Simulation summary

Q: What does MACE-MPA-0 (machine-learned potential) give for trigonal Fe₂Rh₃Cu in P3̄m1 (remark: without LO-TO splitting)?
A: The highest optical phonon frequency at Γ is 220 cm^-1.

Task: estimate the DFT (PBEsol) result for the orthorhombic LiLaGe₂(001) surface in Pnma (thickness t = 5.4 Å).
Answer: calculated bandgap 0.2 eV

Q: What does r2SCAN meta-GGA give for triclinic Ir₄P₃N₅ in P1 (remark: doubtful)?
A: The hole effective mass (harmonic mean over directions) is 0.410 m_e.

Q: What does r2SCAN+rVV10 give for P_S (next to 1 Cr and 2 Sb) in triclinic Sb₂CrS₆ in P1̄ (site fraction 1/24)?
A: The DOS near E_F (about ±0.4 eV) is 0.258 states/eV per atom, the net spin magnetic moment per cell is 9.933 Bohr magnetons and the largest local magnetic moment (spin contribution) is 2.922 Bohr magnetons.